Computed values

| compound | space group | method | remark | result |
|---|---|---|---|---|
| CaPbF6 | R-3 | hybrid DFT (HSE06) | - | computed band gap 4.8 eV |
| Cu3Te2 | R32, No. 155 | DFT (r2SCAN) | - | mean density of states in a window of roughly ±0.2 eV centred on E_F 0.651 states/eV per atom; direction-averaged Drude plasma frequency 3.324 eV; in-plane Drude plasma frequency 3.679 eV; intraband plasma energy for polarisation parallel to the c axis 2.465 eV; orientationally averaged ρλ figure of merit 16.58 10⁻¹⁶ Ω m²; basal-plane ρλ 13.96 10⁻¹⁶ Ω m² |
| AuI4Rb3 | Cmmm, No. 65 | SOGGA11-X | - | computed E_g (direct) 5.024 eV |
| BrCl3K2O2Os | Fmm2, No. 42 | r2SCAN+D3(BJ)-ATM | doubtful: the cell and its end members may not have kept one structure | ΔH_mix relative to K2OsO2Cl4 (I4/mmm) and K2OsO2Br4 (I4/mmm) 2.885 meV per atom |